Crystal & Case & Method & Remark & Result \\
\hline
H-terminated Si(110) & reaction SiH3CH3(g) + H* → SiH2CH3* + H2(g) (exchange with a surface group; the molecule's Si atom gives one of its own H atoms to the leaving group, and takes the surface's) at a surface Si atom, 1.25 nm² cell & transition-state theory on HSE06-D3(BJ)//r2SCAN+rVV10 with a CCSD(T) cluster correction & not checked against measurements; a lower path may exist & log_10 r for barrier crossing from the gas phase (r in s⁻¹ per unoccupied site, p = 1 Torr, T = 400 °C) -14.7; log_10 r for barrier crossing from the gas phase (r in s⁻¹ per unoccupied site, p = 1 Torr, T = 600 °C) -10.3; log_10 r for barrier crossing from the gas phase (r in s⁻¹ per unoccupied site, p = 1 Torr, T = 800 °C) -7.4; log_10 r for barrier crossing from the gas phase (r in s⁻¹ per unoccupied site, p = 1 Torr, T = 1000 °C) -5.5; common logarithm of the rate coefficient in s⁻¹ for reaction from the adsorbed state at T = 400 °C -6.6 \\
α-cristobalite SiO2(101) with 4.9 single silanols per nm² & reaction O-Zr(C5H5)(NMe2)2* + O3 → O-Zr(C5H5)(NMe2)(NMeCH2-OOOH)* (oxidant's insertion; following O-H* + ZrCp(NMe2)3 → O-Zr(C5H5)(NMe2)2* + HNMe2; the grafted Zr is bonded to one O of the surface), 1.63 nm² cell & transition-state theory on rev-vdW-DF2//r2SCAN+rVV10 & not checked against measurements; a lower path may exist; one determinant describes ozone poorly & lg(r/s⁻¹) per free surface site, gas → TS, 1 Torr, 400 °C 4.7 \\